{"compound": "Zr₂Ni₂Sn", "space_group": "Cmmm, orthorhombic", "system": "+1.5% biaxial strain in the (010) plane", "method": "DFT-r2SCAN", "cell length a [Å]": 4.083, "lattice parameter b [Å]": 13.01, "c lattice constant [Å]": 3.371, "calculated density [g cm⁻³]": 7.763, "mean nearest-neighbor separation [Å]": 2.568, "smallest first-neighbour distance of nickel [Å]": 2.457}